[transition-state theory on HSE06-D3(BJ)//r2SCAN+rVV10] Cl-covered Ge(110), reaction AsH3(g) + Cl* → AsH2* + HCl(g) (exchange with a surface group; the two bonds swap partners) at a surface Ge atom, 1.36 nm² cell (remark: not checked against measurements; includes the strain of a crowded layer): base-10 logarithm of the per-site rate (s⁻¹, per free site) of barrier crossing from the gas at 1 Torr and 300 °C = -14.4, base-10 logarithm of the per-site rate (s⁻¹, per free site) of barrier crossing from the gas at 1 Torr and 400 °C = -11.9, base-10 logarithm of the per-site rate (s⁻¹, per free site) of barrier crossing from the gas at 1 Torr and 500 °C = -10.1, log10(k/s⁻¹) from the adsorbed state at 300 °C = -6.6, log10(k/s⁻¹) from the adsorbed state at 400 °C = -4.1
[RPBE//rev-vdW-DF2] Al(CH3)2Cp adsorbed on Al/Cu-terminated θ-CuAl2(101) (remark: the same calculation in rev-vdW-DF2 missed its lab check): formation energy (against Al(CH3)2Cp(g)) = -0.04 eV, energy of formation from Al(s), CH4(g) and H2(g) = 7.78 eV